At the rVV10 level, neutral antisite Te on the Se sublattice (Te$_{\mathrm{Se}}$) (site 6 of 6) in Hf$_{2}$Se$_{3}$Te (P3m1, no. 156) (36 atoms per supercell, pure elements as reference) shows a defect formation energy of 0.86 eV.